When the CH$_{2}$C(O)O + O → CHC(O)O + OH reaction with all species adsorbed on Mo(110) is calculated with rev-vdW-DF2 (remark: this method missed its lab check), the activation energy relative to the separately adsorbed reactants is 1.61 eV.
We ran transition-state theory on optB88-vdW//r2SCAN+rVV10 (no better than guessing on published processes) on the initial uptake of (1-ethyl-1,4-cyclohexadiene)(ethylbenzene)ruthenium with no inhibitor on clean (0001) surface of ruthenium in comparison with amorphous TiO$_{2}$ bearing 4.1 OH per square nanometer (P$_{prec}$ = 10 Pa) (remark: r2SCAN+rVV10 missed its lab check on sticking probabilities; first steps on ideal surfaces, not a film's selectivity; one patch of a glass that a learned potential made; this approach missed its lab check on selectivity; uptake on Ru(0001) may be too high; uptake on TiO2 is rough) and found that its lg of the substrate-to-substrate uptake rate ratio, Ru(0001) divided by TiO$_{2}$, T = 150 °C is 0.6.
When Si substituting for Ti at the coincidence interface of C54 TiSi2(001) with two sheets of graphene (one antisite atom per 0.59 nm², matched at 1:4 surface cells, rotated by 0.1°, graphene strained by -2.8% and -3.4%, with a the shortest axis and c the longest) is calculated with rev-vdW-DF2 (remark: the same calculation in r2SCAN missed its lab check; an idealized interface, with no sites tried inside the graphene), the Rice–Wang ΔW$_{sep}$ per antisite atom (TiSi$_{2}$ fracture surface, < 0 embrittling) is -0.59 eV.
When the mean line of the regular W atoms inside the monolayer WS2 in a stack of a-HfO$_{2}$ on monolayer WS$_{2}$ is calculated with HSE06 ΔSCF on HSE06+D3(BJ) geometries (remark: one small model of the interface), the core-level W 4f7/2 binding energy (from the valence band maximum of monolayer WS2, calibrated to one measured line) is 31.69 eV.
When Li on W's site in WC [P-6m2] is calculated with PBEsol on r2SCAN geometries (remark: not checked against measurements), the heat of solution of lithium (references: bulk Li and bulk W) is 4.43 eV.
We ran rev-vdW-DF2//r2SCAN+rVV10 on an inhibitor layer of butylamine (bound by BuNH2 → C4H10N* + ½ H2) on pristine Ru(0001) (lateral cell area: 1.57 nm²) (remark: r2SCAN+rVV10 missed its lab check on layers' densities and losses) and found that its stepwise reaction energy per added molecule for a coverage increase from 0 to 0.6 molecules/nm² is -1.25 eV, its stepwise reaction energy per added molecule for a coverage increase from 0.6 to 1.3 molecules/nm² is -1.00 eV, its stepwise reaction energy per added molecule for a coverage increase from 1.3 to 1.9 molecules/nm² is -0.87 eV, its stepwise reaction energy per added molecule for a coverage increase from 1.9 to 2.5 molecules/nm² is -0.61 eV and its stepwise reaction energy per added molecule for a coverage increase from 2.5 to 3.2 molecules/nm² is -0.04 eV.
We ran HSE06 on Be on Si's site next to interstitial H in 4H-SiC [P63mc] (on the quasi-cubic site of Si, net spin 1 μB at charge 0 and 0 μB at charge -1, in a metastable form at charge -1) and found that its total mass-weighted distortion ΔQ (0/-1) is 0.79 amu^½ Å and its maximum displacement of any atom between the q = 0 and q = -1 geometries is 0.15 Å.
We ran PBEsol on HSE06 geometries on interstitial O in beta-Ga2O3 [C2/m] (charge +1, spin 1/2, about C1 symmetry, nucleus: Ga with 6 O at 1.92 to 2.06 Å, 2.94 Å from the atom with the most spin) and found that its e²qQ/h for ⁶⁹Ga is -10.5 MHz and its integrated spin magnetization in the atom's Voronoi volume is -0.002 electrons.
When a vacant As lattice site in cubic BAs (+1 charge state, excluding phonon scattering by free carriers) is calculated with PBEsol (partly with r2SCAN force constants) + T-matrix and Boltzmann transport (remark: the same calculation in r2SCAN missed its lab check on dopants that give free carriers; from a small supercell, whose images affect the defect strongly; a lower structure may have been missed; this charge state may not be the stable one), the critical defect density n$_{c}$ for a 10% loss of lattice thermal conductivity (LTC) at 300 K is 3e+17 cm^-3 and the critical defect density n$_{c}$ for a 50% loss of lattice thermal conductivity (LTC) at 300 K is 3.1e+18 cm^-3.
When a free-standing (100) film of 8 cation layers cut from tetragonal (P42/nmc) Hf0.5Zr0.5O2 (indexed on a 3.6 × 3.6 × 5.2 Å cell, Hf and Zr in alternate planes, with 1 × (O replaced by 2 F) on each face per 37 Å² cell) is calculated with one-shot HSE06 on r2SCAN+rVV10 orbitals and geometries (remark: not checked against measurements; it may have no barrier to the lower form; only metastable), the E$_{surf}$ (mean of both faces, relative to the crystal and free HF and H2O at 0 K) is 0.21 J/m2 and the ΔE vs. bulk m-phase (P21/c) and free HF and H$_{2}$O at 0 K is 186.3 meV per cation.
When an In atom (bonded to 5 O at 2.03 to 2.40 Å) in amorphous InGaZnO4 of low density (4.75 g/cm³) (defect-free, quenched sample 1) is calculated with HSE06 on r2SCAN geometries (remark: such values missed their lab check, which had only other elements; a learned potential made the glass), the ¹¹⁵In quadrupolar coupling constant C_Q is 336 MHz.
When the As$_\text{Si}$-P$_\text{Si}$ associate in alpha-quartz SiO$_{2}$ [P3$_{2}$21, #154] (charge +1, spin 1/2, about C1 symmetry, nucleus: O with 1 Si at 1.65 Å and 1 As at 1.72 Å, 1.72 Å from the atom with the most spin) is calculated with r2SCAN on HSE06 geometries (remark: this charge is never the stable one; in a test radical the isotropic part was over 25% off the all-electron value), the ¹⁷O isotropic hyperfine coupling constant is -50.5 MHz and the anisotropic ¹⁷O hyperfine coupling constant b (A∥ = a + 2b) is -9.21 MHz.
We ran LC-ωPBE-D3(BJ)/SMD//B3LYP-D4 on the reaction HCl + In(OH)$_{2}$(AsH$_{2}$)(H$_{2}$O) → AsH$_{3}$ + InCl(OH)$_{2}$(H$_{2}$O) in aqueous solution (1 mol dm⁻³ in pure water, undissociated forms, no explicit solvent) (remark: checked against only a few measurements) and found that its ΔG$_{rxn}$ at 25 °C is -52.1 kJ/mol.
When the reaction H2* → 2 H* on Al/Ni-terminated NiAl(110) precovered with 7.5 Al(CH3) per nm² (simulation cell of 0.94 nm² in the surface plane) is calculated with harmonic transition-state theory on RPBE//rev-vdW-DF2 (remark: the layer rearranges into a higher form than its reference, and a lower one may exist; a lower path, on which other bonds change too, may exist; DFT didn't follow the whole path), the log10 of the forward rate constant in s⁻¹ at 200 °C is -6.0, the log10 of the forward rate constant in s⁻¹ at 300 °C is -3.2, the log10 of the forward rate constant in s⁻¹ at 400 °C is -1.2, the log10 of the reverse rate coefficient in s⁻¹ per surface site at 300 °C, for unit coverages of the reacting species is -0.5 and the base-10 logarithm of the reaction probability per incident gas molecule at 300 °C, if not blocked by the layer is -15.5.
When C$_\text{i}$ in sapphire (Al$_{2}$O$_{3}$) (charge +1, spin 1/2, about C1 symmetry, nucleus: O with 1 C at 1.45 Å and 3 Al at 1.94 to 2.08 Å, 1.45 Å from the atom with the most spin) is calculated with HSE06 (remark: this charge is never the stable one), the ¹⁷O isotropic hyperfine coupling constant is -8.87 MHz, the anisotropic ¹⁷O hyperfine coupling constant b (A∥ = a + 2b) is -8.95 MHz, the e²qQ/h for ¹⁷O is -6.74 MHz, the asymmetry parameter η is 0.27, the integrated spin magnetization in the atom's Voronoi volume is 0.048 electrons and the site-projected net spin of s character (PAW sphere) is 0.001 electrons.
When a neutral As atom on Si's site in adsorbate-free Si(001)-(2×1) (2.36 nm² slab cell) is calculated with RPBE//r2SCAN+rVV10 (remark: r2SCAN+rVV10 missed its lab check), the segregation energy from layer 9 to the surface layer, negative if favorable is -1.22 eV, the second-layer (first subsurface layer) segregation energy, referenced to the ninth layer, negative if favourable is -0.33 eV, the third-layer segregation energy between the dimer rows, referenced to the ninth layer, negative if favourable is -0.11 eV, the third-layer segregation energy under a dimer row, referenced to the ninth layer, negative if favourable is -0.28 eV, the E$_{seg}$(9→4), inter-row site, negative = favourable is -0.14 eV and the energy of the atom in the fourth layer under a dimer row relative to the ninth layer is -0.36 eV.
When the reaction O-H* + Hf(NMe2)4 → O-Hf(NMe2)3* + HNMe2 (Hf(NMe2)4 = tetrakis(dimethylamido)hafnium) at a full inhibitor layer of aniline (bound by aniline + OH* → C6H6N* + H2O; 4.2 per nm²) on amorphous HfO$_{2}$ with 6.7 OH/nm² (surface cell area 1.19 nm², p = 10 Pa) is calculated with transition-state theory on rev-vdW-DF2//r2SCAN+rVV10 (remark: not checked against measurements; a surface atom is drawn up, over an unknown barrier; an unconfirmed saddle; one patch of a glass that a learned potential made; with estimated vibrations), the log10 of net reaction events per site per second at 150 °C, disregarding competing reactions is -27.2, the log10 of net reaction events per site per second at 250 °C, disregarding competing reactions is -23.0 and the log10 of net reaction events per site per second at 350 °C, disregarding competing reactions is -20.2.
We ran HSE06-D3(BJ)//r2SCAN+rVV10 on the etch reaction InF3(s) + 2 HNMe2(g) → InF(NMe2)2(g) + 2 HF(g) of bulk solid InF$_{3}$ [R-3c] (remark: only r2SCAN+rVV10 has a lab check's verdict) and found that its overall reaction energy per atom removed is 4.17 eV.
When a Si dangling bond (backed by three Si, a centre of the Pb family) near the interface of SiO$_{2}$ on (001)-oriented Si (structure model 2) (1.2 Å into the Si from interface 2, total charge 0, reaction: Si• + H2 → Si-H + H) is calculated with HSE06 (remark: one path at one site in one model; the released atom ends up bonded, not free; this method missed its lab check), the initial-state energy relative to the isolated neutral dangling bond and gas-phase H$_{2}$ is 0.36 eV, the energy at the top of the minimum-energy path relative to the unreacted neutral dangling bond and isolated H$_{2}$ is 0.83 eV, the E$_{FS}$ − E(DB⁰) − E(H$_{2}$, gas) is 0.23 eV and the reaction energy from isolated reactants to isolated products is 1.13 eV.
We ran HSE06 on r2SCAN geometries on an O atom (bonded to 1 In, 1 Ga and 2 Zn; 3.59 Å from the defect) at an O vacancy (charge +2; the missing O was bonded to 2 In and 1 Zn; nearest metals In at 2.6 Å, In at 2.6 Å, Zn at 2.9 Å, Ga at 3.1 Å and In at 3.5 Å) in In-Ga-Zn oxide (amorphous, 3:1:1 metal atomic ratio) (remark: such values missed their lab check; a learned potential made the glass; includes a lasting rearrangement of the glass; the sign means little, as η is near 1) and found that its ¹⁷O quadrupole coupling C_Q (eQV_zz/h) is 1.91 MHz.
We ran harmonic transition-state theory on optB88-vdW//rev-vdW-DF2 on the CHC(CF$_{3}$)O + O → CC(CF$_{3}$)O + OH reaction with all species adsorbed on Rh(211) (remark: the same calculation in rev-vdW-DF2 missed its lab check on barriers) and found that its 200 °C forward rate constant per site at unit coverages, log10(k/s⁻¹) is 5.4, its 300 °C forward rate constant per site at unit coverages, log10(k/s⁻¹) is 6.7, its 400 °C forward rate constant per site at unit coverages, log10(k/s⁻¹) is 7.6 and its log10 of the reverse rate coefficient in s⁻¹ per surface site at 300 °C, for unit coverages of the reacting species is 0.7.
When an extra Li atom in amorphous Al2SiO5 (charge 0, mean over cells' lowest sites) is calculated with r²SCAN (remark: this method missed its lab check; a learned potential made the glass; charge or spin leaves the guest in some cells), the minimum interatomic distance to Li is 1.96 Å.
We ran r2SCAN + a Boltzmann size-effect model on Pd$_{2}$B [Pnnm, #58] ((101) surface orientation, [010] transport direction, no grain boundaries, purely diffuse surface scattering) (remark: not checked against measurements; its bulk resistivity comes from a calculation that missed its lab check) and found that its 295 K resistivity of a square nanowire, 5 nm × 5 nm cross-section is 24.1 uOhm cm, its 295 K resistivity of a square nanowire, 10 nm × 10 nm cross-section is 16.1 uOhm cm and its 295 K resistivity of a square nanowire, 20 nm × 20 nm cross-section is 12.0 uOhm cm.
We ran r2SCAN+rVV10 on Hf(NMe2)4 adsorbed on hydroxylated wurtzite ZnO(10-10), with 3.0 terminal OH, 3.0 bridging OH and 3.0 H2O per nm² (coverage 0.75 per nm², intact) (remark: at best metastable, as a reacted form is lower in r2SCAN+rVV10) and found that its minimum Hf-O distance between adsorbate Hf and surface O is 2.19 Å, its shortest O-H···N hydrogen bond length, from surface H to acceptor N is 1.55 Å, its largest Δr(Hf–N) upon adsorption is 0.109 Å, its largest Δr(C–N) upon adsorption is 0.019 Å and its largest Δr(C–H) upon adsorption is -0.012 Å.
When one Ne atom in fluorinated silica glass (SiOF) at 7 at.% F (simulated as Si$_{36}$F$_{8}$O$_{68}$) (at one supercell's bottleneck, with a closest Ne–F contact of 2.61 Å and its centre 2.44 Å from the nearest atom of the empty host) is calculated with r2SCAN+rVV10 (remark: not checked against measurements; the glass is a bond-switching model; the top is approximate, as no saddle converged), the activation energy for permeation, from the gas phase to the top of the easiest path through the glass is -0.03 eV, the diffusion energy barrier ΔE$_{diff}$ (top of the easiest pathway through the glass, with the lowest-energy site as zero) is 0.12 eV and the ΔE$_{ZPE}$ for the barrier to permeation is 0.02 eV.
When the MnP-type RhSi(011) slab in which one Rh atom 0.5 Å below the Si-terminated surface is replaced by C (indexed with b < a < c, C off-site after relaxation) is calculated with BEEF-vdW on rescaled rev-vdW-DF2 geometries (remark: the same calculation in rev-vdW-DF2 missed its lab check on pure metals), the energy cost of replacing one rhodium atom by carbon, relative to gaseous CH$_{4}$ less 2 H$_{2}$ and to solid rhodium is 4.80 eV.
When the second intermediate in the aqueous cleavage of the Ge-Ge bond of Ge(OH)3-GeH3 (a cluster model of germanium) by OH⁻ (3 further explicit waters, etchant at 1 mol/L, associative path; at this point: with the bond broken and a new group on the center) is calculated with ωB97M-V/SMD//B3LYP-D4, the IAO atomic charge at the Ge centre is 1.77 e and the IAO charge q(Ge) of the leaving atom is -0.38 e.
We ran r2SCAN+rVV10 on the band of the antisymmetric N-H stretch of weakly hydrogen-bonded NH2 bonded to Si (2 modes per cell) at the reacting site after the step N-MoF5* + N2H4 → N-MoF4(NHNH2)* + HF (earlier: MoF6 binds at N-H and loses F as HF; one surface proton had also moved) on (0001) face of beta-Si$_{3}$N$_{4}$ carrying 6.0 NH$_{2}$ sites and 6.0 NH sites per nm² (lateral cell size 1.5 nm²) (remark: such values missed their lab check in r2SCAN+rVV10; the product may have lower forms) and found that its lowest harmonic frequency in the band is 3588 1/cm and its maximum harmonic wavenumber among the band's modes is 3614 1/cm.
When the reaction cyclo[C(CCH3)CHCHCHCH]* → cyclo[C(CCH3)CCHCHCH]* + H* on Si-terminated CoSi2(111) is calculated with harmonic transition-state theory on RPBE//rev-vdW-DF2, the log10 of the forward rate constant in s⁻¹ at 200 °C is 10.7, the log10 of the forward rate constant in s⁻¹ at 300 °C is 11.2, the log10 of the forward rate constant in s⁻¹ at 400 °C is 11.6 and the log10 of the reverse rate coefficient in s⁻¹ per surface site at 300 °C, for unit coverages of the reacting species is 10.0.
We ran ωB97M-V/C-PCM//B3LYP-D4 on Si-O bond breaking by H2O, with assistance from H$_{2}$SO$_{4}$, in the water-solvated Si(OH)$_{3}$-OSiH$_{3}$ cluster model of SiO$_{2}$ (with 3 extra water molecules treated explicitly, 1 mol L⁻¹ preassembled etchant, via an associative pathway) (remark: this method missed its lab check; the change with temperature is unreliable) and found that its lg(k/s⁻¹) per bond from Eyring theory at 80 °C and c(preassociated etchant) = 1 mol/L is 1.0 and its lg(k/s⁻¹) per bond from Eyring theory at 160 °C and c(preassociated etchant) = 1 mol/L is 1.4.
We ran r²SCAN on a Zn atom (neighbours O at 1.92, 1.93 and 1.94 Å; nearest metal Zn at 2.89 Å; 2.0 Å from the defect) at an O vacancy (charge +1; the missing O was bonded to 2 In and 2 Zn; nearest metals Zn at 2.0 Å, Zn at 2.0 Å, In at 2.5 Å, In at 2.7 Å and Zn at 2.8 Å) in In-Ga-Zn oxide (amorphous, 5:1:3 metal atomic ratio) (remark: not checked against measurements; a learned potential made the glass; it may ionize in a larger cell; the isotropic part lacks core polarization; this form is never the stable one in HSE06) and found that its Fermi contact term a$_{iso}$ for ⁶⁷Zn is 83.0 MHz, its principal ⁶⁷Zn HFCC (smallest in magnitude) is 75.0 MHz, its ⁶⁷Zn hyperfine principal value (intermediate in magnitude) is 79.0 MHz and its ⁶⁷Zn hyperfine coupling A$_{zz}$ (largest-magnitude principal value) is 95.0 MHz.
When a near-interface hydrogen interstitial in a-Al$_{2}$O$_{3}$/bixbyite-In$_{2}$O$_{3}$(001) (4.9 Å from interface 2 in a-Al$_{2}$O$_{3}$, bonded to 1 O for q = +1 and to 2 Al for q = -1) is calculated with HSE06 (remark: one site in one model; one charge is only metastable; this method missed its lab check), the +1/0 ionization level above the VBM of bixbyite In$_{2}$O$_{3}$ is 5.49 eV, the transition level below conduction band of bixbyite In2O3 (+1/0) is -2.88 eV, the ε(+1/0) − E$_{VBM}$, a-Al$_{2}$O$_{3}$ is 5.22 eV, the depth of the (+1/0) defect level below the conduction band edge of amorphous Al$_{2}$O$_{3}$ is 0.22 eV, the +1/-1 ionization level above the VBM of bixbyite In$_{2}$O$_{3}$ is 3.97 eV and the transition level below conduction band of bixbyite In2O3 (+1/-1) is -1.37 eV.